Calculations on neutral oxygen at an interstitial site in Ag<sub>3</sub>GaBi<sub>3</sub>S<sub>8</sub> (space group #166) (30-atom supercell) with DFT-PBEsol yield a density of states within about 0.4 eV of the Fermi level of 0.270 states/eV per atom. Calculations on Ru substituting for Co in PuCo2 (space group Fd-3m) (6.25% Ru) with DFT (r2SCAN) yield a density of states within about 0.4 eV of the Fermi level of 1.427 states/eV per atom, a spin polarisation near the Fermi level of 25.40 %, a net spin moment of the cell of 48.91 μB and a largest spin moment on one atom of 4.422 μB. Calculations on zinc at the gold position in LaAuCuGa<sub>2</sub> (space group #67) (substituted fraction x = 1/6) with HISS yield a density of states within about 0.4 eV of the Fermi level of 0.406 states/eV per atom. Calculations on cobalt at the germanium position in Cr<sub>3</sub>Ge (space group #223) (substituted fraction x = 1/8) with DFT-PBEsol yield a density of states within about 0.4 eV of the Fermi level of 0.807 states/eV per atom. Calculations on Au<sub>4</sub>In<sub>3</sub>Sb (space group #25) with N12 yield a density of states within about 0.4 eV of the Fermi level of 0.359 states/eV per atom. With DFT (r2SCAN), we obtain for a neutral vacancy on the carbon sublattice (next to 2 Si and 2 W) in WTi<sub>2</sub>SiC<sub>4</sub> (space group #6) (32-atom supercell) a density of states within about 0.4 eV of the Fermi level of 0.350 states/eV per atom. With PBEsol+SOC, we obtain for MnTe4 (space group P4/mcc) (remark: not the ground state) a density of states within about 0.4 eV of the Fermi level of 0.629 states/eV per atom, a largest spin moment on one atom of 2.960 μB and a largest orbital moment on one atom, in size of 0.043 μB. Calculations on Y<sub>4</sub>Pd<sub>12</sub>PS<sub>15</sub> (space group #155) with OFR2 yield a density of states within about 0.4 eV of the Fermi level of 0.270 states/eV per atom. Calculations on zirconium at the calcium position in CaAg<sub>2</sub> (space group #74) (substituted fraction x = 1/8) with DFT (LDA) yield a density of states within about 0.4 eV of the Fermi level of 0.540 states/eV per atom. With vdW-DF2, we obtain for iodine at the tellurium position in Cu<sub>4</sub>MnTe<sub>4</sub> (space group #121) (substituted fraction x = 1/16) a density of states within about 0.4 eV of the Fermi level of 0.382 states/eV per atom, a spin polarisation near the Fermi level of 52.97 %, a net spin moment of the cell of 13.07 μB and a largest spin moment on one atom of 3.550 μB. Calculations on Ag substituting for Cu (site 1 of 2) in Cu3SbSe4 (space group I-42m) (1 in 12) with DFT (LDA) yield a density of states within about 0.4 eV of the Fermi level of 0.381 states/eV per atom. Calculations on neutral yttrium on the scandium site in Y<sub>2</sub>Sc<sub>2</sub>BBr<sub>5</sub> (space group #12) (30-atom supercell) with DFT-PBEsol yield a density of states within about 0.4 eV of the Fermi level of 0.392 states/eV per atom. Calculations on a neutral La vacancy (next to 4 Sb and 2 Se) in La2SbSe (space group P4/mmm) (32-atom cell) with DFT-PBEsol (remark: doubtful) yield a density of states within about 0.4 eV of the Fermi level of 0.382 states/eV per atom. With r2SCAN+rVV10, we obtain for Cu<sub>2</sub>PdGeSe<sub>4</sub> (space group #121) a density of states within about 0.4 eV of the Fermi level of 0.556 states/eV per atom. Calculations on Rh<sub>3</sub>P<sub>2</sub> (space group #21) with HLE17 yield a density of states within about 0.4 eV of the Fermi level of 0.493 states/eV per atom. Calculations on gallium at the zinc position in Zr<sub>3</sub>Pd<sub>3</sub>Zn<sub>2</sub>Al (space group #8) (substituted fraction x = 1/12) with DFT-PBEsol yield a density of states within about 0.4 eV of the Fermi level of 0.661 states/eV per atom. In experiments on Mn3Ga (P63/mmc), the ordered moment is 2.4 μB (D0_19, for Mn). With DFT (r2SCAN), we obtain for D019 Mn<sub>3</sub>Ga (remark: not the ground state) a density of states within about 0.4 eV of the Fermi level of 0.758 states/eV per atom, a spin polarisation near the Fermi level of -50.42 % and a largest spin moment on one atom of 3.672 μB. Calculations on aluminum at the gallium position (site 3 of 3) in LaGa<sub>3</sub> (space group #12) (substituted fraction x = 1/24) with DFT-PBEsol yield a density of states within about 0.4 eV of the Fermi level of 0.286 states/eV per atom. Calculations on NiAgAl3 (space group R3m) with HISS yield a density of states within about 0.4 eV of the Fermi level of 0.326 states/eV per atom. Calculations on a neutral V-on-Si antisite in V6AuSi (space group Pm-3) (32-atom cell) with DFT-PBEsol yield a density of states within about 0.4 eV of the Fermi level of 1.217 states/eV per atom, a net spin moment of the cell of 0.000 μB and a largest spin moment on one atom of 0.000 μB. Calculations on a neutral vacancy on the scandium sublattice (site 1 of 2) in Sc<sub>3</sub>ZrGa<sub>12</sub> (space group #123) (32-atom supercell) with DFT (r2SCAN) yield a density of states within about 0.4 eV of the Fermi level of 0.371 states/eV per atom. With r2SCAN+SOC, we obtain for tellurium at the selenium position in Pd<sub>2</sub>Se<sub>3</sub> (space group #167) (substituted fraction x = 1/24) a density of states within about 0.4 eV of the Fermi level of 0.515 states/eV per atom. With hybrid DFT (HSE06), we obtain for Mn2Ni5Si (space group Pbam) a density of states within about 0.4 eV of the Fermi level of 0.206 states/eV per atom, a spin polarisation near the Fermi level of 12.34 % and a largest spin moment on one atom of 3.977 μB. Calculations on a neutral vacancy on the calcium sublattice (next to 2 Au and 5 Ga) in Ca<sub>4</sub>AuGa<sub>3</sub> (space group #25) (32-atom supercell) with hybrid DFT (HSE06) yield a density of states within about 0.4 eV of the Fermi level of 0.525 states/eV per atom.